r²SCAN predicts that IrY₂B₁₀ (space group Pbam) (remark: metallic, and in good metals electrons carry most of the heat) has a bulk over shear modulus of 1.71, a longitudinal sound speed of 7.73 km/s, a transverse sound speed of 4.43 km/s, a mean sound speed of 4.92 km/s, a Debye temperature of 674 K and a minimum lattice thermal conductivity of 2.0 W/(m K).
r2SCAN+rVV10 predicts that SnGe₆Se₈ (space group R3̄) has a bulk over shear modulus of 1.78, a longitudinal sound speed of 3.04 km/s, a transverse sound speed of 1.72 km/s, a mean sound speed of 1.92 km/s, a Debye temperature of 193 K and a minimum lattice thermal conductivity of 0.41 W/(m K).
r²SCAN gives FeCr₃P₄ (space group Pm) (remark: metallic, and in good metals electrons carry most of the heat) a bulk over shear modulus of 1.13, a longitudinal sound speed of 6.80 km/s, a transverse sound speed of 4.33 km/s, a mean sound speed of 4.76 km/s, a Debye temperature of 602 K and a minimum lattice thermal conductivity of 1.6 W/(m K).
r²SCAN predicts that alpha-CrHgO₄ has a bulk over shear modulus of 1.90, a longitudinal sound speed of 2.82 km/s, a transverse sound speed of 1.57 km/s, a mean sound speed of 1.75 km/s, a Debye temperature of 213 K and a minimum lattice thermal conductivity of 0.56 W/(m K).
r2SCAN+rVV10 gives Nd₂Te₃ (space group Pnma) a bulk over shear modulus of 1.91, a longitudinal sound speed of 3.69 km/s, a transverse sound speed of 2.05 km/s, a mean sound speed of 2.28 km/s, a Debye temperature of 213 K and a minimum lattice thermal conductivity of 0.43 W/(m K).
r²SCAN predicts that NiErSi₃ (space group Cmmm) (remark: metallic, and in good metals electrons carry most of the heat) has a bulk over shear modulus of 1.40, a longitudinal sound speed of 6.32 km/s, a transverse sound speed of 3.82 km/s, a mean sound speed of 4.22 km/s, a Debye temperature of 499 K and a minimum lattice thermal conductivity of 1.2 W/(m K).
r²SCAN gives PdGeTe (space group Pca21) (remark: metallic, and in good metals electrons carry most of the heat) a bulk over shear modulus of 2.08, a longitudinal sound speed of 4.40 km/s, a transverse sound speed of 2.38 km/s, a mean sound speed of 2.66 km/s, a Debye temperature of 286 K and a minimum lattice thermal conductivity of 0.67 W/(m K).
r²SCAN predicts that Pb₂B₂S₅ (space group P4₁2₁2) has a bulk over shear modulus of 2.17, a longitudinal sound speed of 3.54 km/s, a transverse sound speed of 1.89 km/s, a mean sound speed of 2.11 km/s, a Debye temperature of 230 K and a minimum lattice thermal conductivity of 0.54 W/(m K).